Simulation summary

1. HfTe5 (010) [Cmcm] with a Pt (110) [Fm-3m] overlayer: r²SCAN+rVV10 work of separation 1.78 J/m², shortest distance across 2.56 Å, contact potential 0.892 eV
2. Cu (100) [Fm-3m] with a Fe3C (011) [Pnma] overlayer, lattice match 2: r²SCAN+rVV10 work of separation 3.00 J/m², shortest distance across 2.14 Å, contact potential -0.592 eV